First-principles data

Task: estimate the HSE result for a pair made of a Li-for-Al substitution and a Ge-for-Al substitution (Li_Al–Ge_Al) in aluminum nitride (charge 0, spin 1/2, about Cs symmetry, nucleus: N with 3 Al at 1.89 Å and 1 Li at 2.33 Å, with the most spin).
Answer: principal ¹⁴N hyperfine value (smallest in size) -13.5 MHz, principal ¹⁴N hyperfine value (middle in size) -13.5 MHz, principal ¹⁴N hyperfine value (largest in size) 91.4 MHz and core-polarization part of the isotropic ¹⁴N hyperfine coupling -34.5 MHz

Task: estimate the HSE result for Al on B's site next to N on B's site in h-BN (P63/mmc) (at the measured lattice, charge -1, spin 1/2, about C1 symmetry, nucleus: N with 3 B at 1.43 to 1.48 Å, 1.48 Å from the atom with the most spin, the higher in isotropic coupling's size of 2 such) (remark: this charge is never the stable one; a lower, rearranged state exists).
Answer: principal ¹⁴N hyperfine value (smallest in size) 7.80 MHz, principal ¹⁴N hyperfine value (middle in size) 8.07 MHz, principal ¹⁴N hyperfine value (largest in size) 14.6 MHz and core-polarization part of the isotropic ¹⁴N hyperfine coupling -1.70 MHz

Task: estimate the HSE result for a pair made of a N vacancy defect and a Mn-for-Ga substitution (Vac_N–Mn_Ga) in gallium nitride (charge +3, spin 2, about Cs symmetry, nucleus: N with 1 Mn at 1.91 Å and 3 Ga at 1.97 to 1.99 Å, 1.91 Å from the atom with the most spin).
Answer: principal ¹⁴N hyperfine value (smallest in size) -1.14 MHz, principal ¹⁴N hyperfine value (middle in size) -1.53 MHz, principal ¹⁴N hyperfine value (largest in size) -6.60 MHz and core-polarization part of the isotropic ¹⁴N hyperfine coupling 1.27 MHz